{"compound": "Ni8AuAgSn2", "space_group": "P3m1, no. 156", "method": "TM", "electronic density of states near the Fermi level (within about 0.4 eV) [states/eV per atom]": 1.035}
{"compound": "NbW2AlC2", "space_group": "P63/mmc, no. 194", "method": "SevenNet-l3i5 (machine-learned potential)", "cell volume per atom [Å³ per atom]": 12.8}
{"compound": "Ti3AlC2", "space_group": "P63/mmc", "system": "+3% shear strain between [1-100] and [0001]", "expt.": "unstrained Ti3AlC2 (MAX phase, P63/mmc): band gap = 0 eV (a metal, no gap)", "method": "hybrid DFT (HSE06)", "calculated electronic band gap [eV]": 0.00}
{"compound": "CoPd4In3", "space_group": "P2/m, no. 10", "system": "(001)-plane biaxial strain: +0.8%", "method": "hybrid DFT (HSE06)", "calculated electronic band gap [eV]": 0.00}
{"compound": "Fe2MnPd", "space_group": "Fm-3m, no. 225", "method": "DFT (r2SCAN)", "net spin moment [μ_B/atom]": 2.54}
{"compound": "chalcopyrite BeCN2", "method": "DFT (LDA)", "enthalpy of formation [eV per atom]": -0.79}
{"compound": "Ge7Si5", "space_group": "Pm, no. 6", "method": "HSE12s", "calculated smallest direct gap [eV]": 1.053}
{"compound": "Sn3Hg3Se2Te4", "space_group": "C2/m", "system": "C2/m order with 33% unlike pairs", "method": "DFT-PBEsol", "cell volume per atom [Å³ per atom]": 27.3}
{"compound": "HgSnSeTe", "space_group": "P63mc, no. 186", "method": "r2SCAN+rVV10", "median of the energy distribution of optical transitions [eV]": 3.138}
{"compound": "Sc3InB2N6", "space_group": "Amm2, no. 38", "method": "PET-MAD-S 1.6 (machine-learned potential)", "minimum optical phonon frequency ω_min at the Γ point (imaginary modes negative) [cm⁻¹]": -587.7}
{"compound": "CaNi4Ga3", "space_group": "R-3m, no. 166", "method": "DFT-PBEsol", "cell volume per atom [Å³ per atom]": 14.5}
{"compound": "Mn2Co3Ge", "space_group": "P-3m1", "method": "DFT (r2SCAN)", "calculated electronic band gap [eV]": 0.00}
{"compound": "BaAl2TiO6", "space_group": "R-3, no. 148", "system": "ordering with R-3 symmetry, 33% of pairs unlike", "method": "rigid-ion Morse (force field)", "cell volume per atom [Å³ per atom]": 13.9}
{"compound": "ordered Al1.5Ga0.5Se3", "space_group": "Cm, no. 8", "method": "DFT (LDA)", "remark": "doubtful", "average electron effective mass [m_e]": 0.26}
{"compound": "CuAgAsO3", "space_group": "Pc, no. 7", "method": "DFT-PBEsol", "shear modulus (VRH average) [GPa]": 23.84, "polycrystalline Young's modulus (Hill) [GPa]": 64.89, "Poisson's ratio from the Hill-averaged bulk and shear moduli": 0.361, "polycrystalline longitudinal elastic wave velocity vl [km/s]": 4.077, "polycrystalline transverse sound velocity [km/s]": 1.902}
{"compound": "MgPt2Ni", "space_group": "P4/mmm, no. 123", "system": "FM", "method": "DFT (r2SCAN)", "enthalpy of formation [eV per atom]": -0.52}
{"compound": "Sr3Sc2O6", "space_group": "I4/mmm, no. 139", "system": "+2.25% [100]/[001] shear strain", "method": "r2SCAN+rVV10", "mh* (harmonic average over directions) [m_e]": 1.293}
{"compound": "Mg2C3", "space_group": "Pnnm", "system": "+2% biaxial strain in the (001) plane, other dimensions held", "method": "r2SCANh", "calculated smallest direct gap [eV]": 3.378}
{"compound": "ZrPtSe2Te2", "space_group": "P-3m1, no. 164", "method": "HSE12", "calculated electronic band gap [eV]": 0.00}
{"compound": "Li2BeSi", "space_group": "F-43m, no. 216", "method": "WC", "enthalpy of formation [eV per atom]": -0.17}
{"compound": "VSn4S10", "space_group": "P-3m1", "method": "DFT (LDA)", "net spin moment [μ_B/atom]": 0.07}
{"compound": "Ba2Zr2N5", "space_group": "P4/mmm, no. 123", "method": "SCAN", "electronic density of states near the Fermi level (within about 0.2 eV) [states/eV per atom]": 0.621}
{"compound": "ZnGa2S2TeSe", "space_group": "P1, no. 1", "system": "ε = +1.6% along [001], all other strain components zero", "method": "SCAN+rVV10", "median of the energy distribution of optical transitions [eV]": 5.350}
{"compound": "CaMnF6", "space_group": "P312, no. 149", "method": "revPBE0", "net spin moment [μ_B/atom]": 0.38}